When ZrCoCuSi2 in I-4m2, #119 is calculated with DFT-r2SCAN, the principal EFG component Vzz at the Si site is -1.09 ×10²¹ V/m² and the Si quadrupolar asymmetry parameter ηQ is 0.75.